## am-Al2O3 with a surface OH concentration of 7.2 per nm², C atom (in a molecule with no bond to the surface; bonded to 3 H and C) of intact adsorbed Pt(MeCp)Me3, adsorbate coverage of 0.90 per nm²
r2SCAN on r2SCAN+rVV10 geometries results
remark: one small patch, and a learned potential made the glass; the surface is metastable, as it has a lower form
Bader effective charge of carbon in the ground state: -0.06 e
final-state partial charge on C from Bader analysis, including the charge of the core hole: -1.15 e
number of electrons gained by the adsorbate on core-hole formation from Bader analysis, which overestimates the charge transfer: 0.06